DFT results

Formula, Symmetry, Theory, Result
Rb3PO3S, R3c, r2SCAN + SOC, spin-splitting energy ΔE (VB) 0.00 meV; conduction band spin-splitting energy 0.00 meV
ClIMg, #12, r2SCAN + SOC, spin-splitting energy ΔE (VB) 0.00 meV; spin-splitting coefficient α_VB 0.00 eV Å; conduction band spin-splitting energy 0.00 meV; conduction band spin splitting parameter α_c 0.00 eV Å
SrAl2O4 (strontium aluminum oxide), #5, r2SCAN + SOC, spin-splitting energy ΔE (VB) 0.00 meV; conduction band spin-splitting energy 0.00 meV
C6H16Ag2Cl4N2, #14, r2SCAN + SOC, spin-splitting energy ΔE (VB) 0.00 meV; spin-splitting coefficient α_VB 0.00 eV Å; conduction band spin-splitting energy 0.00 meV; conduction band spin splitting parameter α_c 0.00 eV Å
Rb2YInCl6 (rubidium yttrium indium chloride), #14, r2SCAN + SOC, spin-splitting energy ΔE (VB) 0.00 meV; spin-splitting coefficient α_VB 0.00 eV Å; conduction band spin-splitting energy 0.00 meV; conduction band spin splitting parameter α_c 0.00 eV Å
BaAs, P-6m2, r2SCAN + SOC, spin-splitting energy ΔE (VB) 14 meV; conduction band spin-splitting energy 0.00 meV
AgPd2S3 (silver palladium sulfide), #164, r2SCAN + SOC, spin-splitting energy ΔE (VB) 0.00 meV; spin-splitting coefficient α_VB 0.00 eV Å; conduction band spin-splitting energy 0.00 meV; conduction band spin splitting parameter α_c 0.00 eV Å
BBaLaS4, #11, r2SCAN + SOC, spin-splitting energy ΔE (VB) 0.00 meV; spin-splitting coefficient α_VB 0.00 eV Å; conduction band spin-splitting energy 0.00 meV; conduction band spin splitting parameter α_c 0.00 eV Å
AlPSe, #11, r2SCAN + SOC, spin-splitting energy ΔE (VB) 0.00 meV; spin-splitting coefficient α_VB 0.00 eV Å; conduction band spin-splitting energy 0.00 meV; conduction band spin splitting parameter α_c 0.00 eV Å
Cl2PRh, #156, r2SCAN + SOC, spin-splitting energy ΔE (VB) 44 meV; conduction band spin-splitting energy 26 meV
BeV2O6 (beryllium vanadium oxide), #15, r2SCAN + SOC, spin-splitting energy ΔE (VB) 0.00 meV; spin-splitting coefficient α_VB 0.00 eV Å; conduction band spin-splitting energy 0.00 meV; conduction band spin splitting parameter α_c 0.00 eV Å
K2AuSb (potassium gold antimonide), #63, r2SCAN + SOC, spin-splitting energy ΔE (VB) 0.00 meV; spin-splitting coefficient α_VB 0.00 eV Å; conduction band spin-splitting energy 0.00 meV; conduction band spin splitting parameter α_c 0.00 eV Å
AlO4RbSi, #173, r2SCAN + SOC, spin-splitting energy ΔE (VB) 12 meV; conduction band spin-splitting energy 0.00 meV
Rb2AuNbS4, Fddd, r2SCAN + SOC, spin-splitting energy ΔE (VB) 0.00 meV; spin-splitting coefficient α_VB 0.00 eV Å; conduction band spin-splitting energy 0.00 meV; conduction band spin splitting parameter α_c 0.00 eV Å
Cl4Rb2S, #139, r2SCAN + SOC, spin-splitting energy ΔE (VB) 0.00 meV; spin-splitting coefficient α_VB 0.00 eV Å; conduction band spin-splitting energy 0.00 meV; conduction band spin splitting parameter α_c 0.00 eV Å
Rb4Au2BiP (rubidium gold bismuth phosphide), #38, r2SCAN + SOC, spin-splitting energy ΔE (VB) 10 meV; spin-splitting coefficient α_VB 0.13 eV Å; conduction band spin-splitting energy 18 meV; conduction band spin splitting parameter α_c 0.46 eV Å
La2WO6, Pmn21, r2SCAN + SOC, spin-splitting energy ΔE (VB) 0.00 meV; conduction band spin-splitting energy 0.00 meV; conduction band spin splitting parameter α_c 0.08 eV Å
Cs2AgAlAs2 (cesium silver aluminum arsenide), #72, r2SCAN + SOC, spin-splitting energy ΔE (VB) 0.00 meV; spin-splitting coefficient α_VB 0.00 eV Å; conduction band spin-splitting energy 0.00 meV; conduction band spin splitting parameter α_c 0.00 eV Å
F7La5O4, #5, r2SCAN + SOC, spin-splitting energy ΔE (VB) 0.00 meV; conduction band spin-splitting energy 0.00 meV
Tl2SnBr6 (thallium tin bromide), #87, r2SCAN + SOC, spin-splitting energy ΔE (VB) 0.00 meV; spin-splitting coefficient α_VB 0.00 eV Å; conduction band spin-splitting energy 0.00 meV; conduction band spin splitting parameter α_c 0.00 eV Å
B2MgO6Po, #148, r2SCAN + SOC, spin-splitting energy ΔE (VB) 0.00 meV; spin-splitting coefficient α_VB 0.00 eV Å; conduction band spin-splitting energy 0.00 meV; conduction band spin splitting parameter α_c 0.00 eV Å
C13H14O6, #2, r2SCAN + SOC, spin-splitting energy ΔE (VB) 0.00 meV; spin-splitting coefficient α_VB 0.00 eV Å; conduction band spin-splitting energy 0.00 meV; conduction band spin splitting parameter α_c 0.00 eV Å
Cd2SiTe4, #121, r2SCAN + SOC, spin-splitting energy ΔE (VB) 0.00 meV; spin-splitting coefficient α_VB 0.09 eV Å; conduction band spin-splitting energy 0.00 meV; conduction band spin splitting parameter α_c 0.13 eV Å
Ag2GeMgTe4, #121, r2SCAN + SOC, spin-splitting energy ΔE (VB) 3 meV; spin-splitting coefficient α_VB 0.48 eV Å; conduction band spin-splitting energy 0.00 meV; conduction band spin splitting parameter α_c 0.19 eV Å